First-principles data

Crystal  Symmetry  Functional  Average volume per atom [Å³/atom]
ordered Sr₀.₅Ca₀.₅O  R3̄m  HSE06  15.4